SiCl2 adsorbed on amorphous Al2O3 with 7.2 OH per nm², coverage 0.90 per nm², intact by ωB97M-V//r2SCAN+rVV10 (remark: not checked against measurements; one small patch, and a learned potential made the glass; the surface is metastable, as it has a lower form; at best metastable, as a reacted form is lower in r2SCAN+rVV10; a bond of the surface opens) → adsorbate binding energy Eb (more negative = stronger binding) -1.94 eV
thiophene adsorbed on amorphous SiO2 with 4.1 OH per nm², molecular adsorbate, areal density 0.69 nm⁻² by ωB97M-V//r2SCAN+rVV10 (remark: the same calculation in r2SCAN+rVV10 missed its lab check; one small patch, and a learned potential made the glass; the surface is metastable, as it has a lower form) → adsorbate binding energy Eb (more negative = stronger binding) -0.69 eV
MoF6 on the hydroxylated (001) facet of anatase-phase TiO2 carrying 4.7 terminal OH groups per nm², molecular adsorbate, areal density 0.78 nm⁻² by RPBE-D3//r2SCAN+rVV10 (remark: not checked against measurements; the real surface's reconstruction is left out; at best metastable, as a reacted form is lower in r2SCAN+rVV10) → adsorbate binding energy Eb (more negative = stronger binding) -0.44 eV
iPrOH adsorbed on Ir(111), with a quarter layer of O in fcc hollows (2×2), molecular adsorbate, areal density 0.98 nm⁻² by r2SCAN+rVV10 (remark: not checked against measurements) → adsorbate binding energy Eb (more negative = stronger binding) -1.23 eV
RuCp2 adsorbed on Si0.5Ge0.5(100)-(2×1), with one Cl on each dimer atom, coverage 0.82 per nm², intact by r2SCAN+rVV10 (remark: not checked against measurements; the gap nearly closes, so it's sensitive to the cell and method; one random arrangement of the alloy) → adsorbate binding energy Eb (more negative = stronger binding) -0.57 eV
CHF3 adsorbed on fluorinated monoclinic HfO2(001) with 7.6 bridging F per nm², molecular adsorbate, areal density 0.95 nm⁻² by HSE06-D3//r2SCAN+rVV10 (remark: not checked against measurements; one of several forms of this termination; the surface is metastable, as it has a lower form) → adsorbate binding energy Eb (more negative = stronger binding) -0.49 eV
atomic H adsorbed on Si(111), with one Cl on each top Si atom, surface coverage 0.87 /nm² by rev-vdW-DF2//r2SCAN+rVV10 (remark: not checked against measurements; at best metastable, as a reacted form is lower in r2SCAN+rVV10; a bond of the surface opens) → adsorbate binding energy Eb (more negative = stronger binding) -0.65 eV, adsorption energy E_ads, with ½ E(H2) as the adsorbate reference 1.78 eV
NH3 on the bare aluminum (111) surface, molecular adsorbate, areal density 0.91 nm⁻² by vdW-DF2 (remark: the same calculation in r2SCAN+rVV10 missed its lab check) → adsorbate binding energy Eb (more negative = stronger binding) -0.50 eV
HfCp(NMe2)3 adsorbed on bare TiN(100), molecular adsorbate, areal density 0.86 nm⁻² by rev-vdW-DF2 (remark: the same calculation in r2SCAN+rVV10 missed its lab check) → adsorbate binding energy Eb (more negative = stronger binding) -1.65 eV
O2* on O-precovered Ru(0001), 11.8 O nm⁻², slab area 1.02 × 10⁻¹⁴ cm² per cell by r2SCAN+rVV10//rev-vdW-DF2 (remark: the same calculation in rev-vdW-DF2 missed its lab check on clean surfaces) → adsorption energy ΔE_ads (exothermic negative) -1.09 eV
atomic Cl adsorbed on Al/Sc-terminated Al3Sc(111) precovered with 8.6 Cl per nm², slab area 1.16 × 10⁻¹⁴ cm² per cell by optB88-vdW//rev-vdW-DF2 (remark: the same calculation in rev-vdW-DF2 missed its lab check on clean surfaces) → adsorption energy ΔE_ads (exothermic negative) -3.52 eV, change in adsorbate binding energy from the clean surface (positive = weakened, negative = strengthened) 0.50 eV
Ru(acac)3 adsorbed on hydroxylated monoclinic ZrO2(-111), with 4.5 bridging OH per nm², coverage 0.56 per nm², intact by HSE06-D3//r2SCAN+rVV10 (remark: not checked against measurements; partly dissociated, with a bond stretched by over 18%; a bond of the surface opens) → adsorbate binding energy Eb (more negative = stronger binding) -2.27 eV
Hf(NMe2)4 adsorbed on 4H-SiC(0001), with one H on each top Si atom, molecular adsorbate, areal density 1.02 nm⁻² by r2SCAN+rVV10 (remark: not checked against measurements) → adsorbate binding energy Eb (more negative = stronger binding) -0.59 eV
Al(C2H5)F2 surface species on an Al3Ta(110) slab with aluminum termination by r2SCAN+rVV10//rev-vdW-DF2 (remark: the same calculation in rev-vdW-DF2 missed its lab check) → adsorption energy ΔE_ads (exothermic negative) -2.45 eV, reaction energy to form it from solid aluminum and gaseous CH4, HF and H2 -3.57 eV
Al(CH3)Cl2 adsorbed on Al/Ni-terminated NiAl(110) by RPBE//rev-vdW-DF2 (remark: the same calculation in rev-vdW-DF2 missed its lab check) → adsorption energy ΔE_ads (exothermic negative) -0.63 eV, reaction energy to form it from solid aluminum and gaseous CH4, HCl and H2 -2.05 eV
SiMe(OMe)3 adsorbed on bare Cu(111), molecular adsorbate, areal density 1.14 nm⁻² by r2SCAN+rVV10 (remark: this method missed its lab check) → adsorbate binding energy Eb (more negative = stronger binding) -1.02 eV
adsorption structure of CH3F on unterminated cubic TaN(100), distorted, molecular adsorbate, areal density 0.65 nm⁻² by vdW-DF2 (remark: the same calculation in r2SCAN+rVV10 missed its lab check; the thin slab distorts; the surface is metastable, as it has a lower form; at best metastable, as a reacted form is lower in r2SCAN+rVV10) → adsorbate binding energy Eb (more negative = stronger binding) -0.52 eV
SiCl4 adsorbed on single-layer WSe2 without a substrate, molecular adsorbate, areal density 0.66 nm⁻² by HSE06-D3//r2SCAN+rVV10 (remark: not checked against measurements) → adsorbate binding energy Eb (more negative = stronger binding) -0.67 eV
adsorbed N2 on an isolated S-deficient MoS2 monolayer, one out of every 16 upper-face S atoms being absent, molecular adsorbate, areal density 0.72 nm⁻² by r2SCAN+rVV10 (remark: not checked against measurements) → adsorbate binding energy Eb (more negative = stronger binding) -0.14 eV
SiMe2(NMe2)2 adsorbed on bare RuO2(110), coverage 0.85 per nm², intact by rev-vdW-DF2 (remark: the same calculation in r2SCAN+rVV10 missed its lab check; at best metastable, as a reacted form is lower in r2SCAN+rVV10) → adsorbate binding energy Eb (more negative = stronger binding) -2.04 eV
NF3 adsorbed on β-Si3N4(0001) with 6.0 OH and 6.0 NH per nm², coverage 0.67 per nm², intact by r2SCAN+rVV10 (remark: not checked against measurements; the surface is metastable, as it has a lower form) → adsorbate binding energy Eb (more negative = stronger binding) -0.30 eV
AlCl_ads on molybdenum (110) by rev-vdW-DF2 (remark: this method missed its lab check; some starts fell apart, so it may be short-lived) → adsorption energy ΔE_ads (exothermic negative) -2.71 eV, formation energy relative to Al(s), HCl(g) and H2(g) -2.32 eV
HF adsorbed on bare TiC(100), coverage 0.82 per nm², intact by rev-vdW-DF2 (remark: the same calculation in r2SCAN+rVV10 missed its lab check; at best metastable, as a reacted form is lower in r2SCAN+rVV10) → adsorbate binding energy Eb (more negative = stronger binding) -0.47 eV
CF2 adsorbed on a free sheet of graphene, coverage 0.77 per nm², intact by rev-vdW-DF2//r2SCAN+rVV10 (remark: not checked against measurements) → adsorbate binding energy Eb (more negative = stronger binding) -0.18 eV